First-principles data

## β-NaBH₄ [P4₂/nmc, No. 137], small hole polaron
r2SCAN results
self-trapping energy E_ST: 1.46 eV
trap level above the valence band edge: 3.78 eV
structural distortion energy ΔE_dist: 2.32 eV
hopping energy barrier E_hop: 0.13 eV

## La2WO6 [Pmn21], C on O's site, site 4b at 0.24 0.8 0.23
r2SCAN with HSE06 band edges results
(+/0) charge transition level above the VBM: 2.97 eV
(+/0) charge transition level below the CBM: 1.37 eV
(0/2-) charge transition level above the VBM: 3.06 eV
(0/2-) charge transition level below the CBM: 1.28 eV

## CaSnSe2F [P4/nmm]
r2SCAN+rVV10 results
energy per unit area required to peel a layer from the bulk: 23.5 meV/Å²
exfoliation energy per atom: 35 meV per atom
monolayer density of states at the Fermi level: 0.11 per eV per atom
monolayer work function: 5.13 eV
out-of-plane distance between a layer's outermost nuclei: 11.82 Å

## Cu4SnP10 [R3m], P vacancy, site 9b at 0.17 0.83 0.33
r2SCAN with HSE06 band edges results
no. of unpaired e⁻ (charge +1): 0.00
no. of unpaired e⁻ (charge 0): 1

## strontium rhodium ruthenium oxide (Sr₂RhRuO₆) [R-3, No. 148], (10-11) surface, half a layer of Rh termination above O
r2SCAN results
γ_surf: 1.40 J/m2

## ordered Ga₀.₈₇₅Al₀.₁₂₅Sb [F-43m, No. 216], H at an interstitial site, in the growth limit that most favours this defect
r2SCAN+rVV10 with HSE06 band edges results
formation energy at the VBM for charge state +1: 1.70 eV
formation energy at the VBM for charge state -1: 2.34 eV

## Cu(NO₃)₂ [P-1, No. 2]
r2SCAN+rVV10 results
net magnetic moment of the monolayer: 1 μB per formula unit
out-of-plane distance between a layer's outermost nuclei: 2.58 Å
interlayer d-spacing of the bulk: 4.94 Å
shortest distance between atoms in adjacent layers: 2.82 Å

## magnesium iron vanadium oxide (Mg₃Fe₄V₆O₂₄) [P-1, No. 2], (010) surface, O (out of FeO₃) termination above FeO₂ (out of FeO₃) and V
r2SCAN+U results
shift of the outer O atoms toward the vacuum, relative to the slab midplane: -0.14 Å

## post-aragonite BaCO₃, substitutional Cl on the O site, atomic position 4e: 0.25, 0.55, 0.63
r2SCAN with HSE06 band edges results
remark: further charges may be stable
(+/0) charge transition level above the VBM: 3.53 eV
(+/0) charge transition level below the CBM: 2.94 eV
(0/-) charge transition level above the VBM: 3.89 eV
(0/-) charge transition level below the CBM: 2.58 eV

## Ti₃Al intermetallic [Pmmn, No. 59], isolated Sc solute atom
r2SCAN results
remark: it replaces Ti; with a chemical potential of -0.11 eV for the replaced atom
solution enthalpy referenced to the pure solute element: 0.22 eV

## gallium antimonide (GaSb), Al diffusing interstitially, q = +1
r2SCAN results
three-dimensional diffusion barrier: 1.75 eV

## stannite Cu2CdSnS4 [I-42m], neutral S vacancy, S-rich
r2SCAN results
energy of formation with atoms fixed at their unrelaxed positions: 2.92 eV
total magnetic moment change ΔM: 0.0 μ_B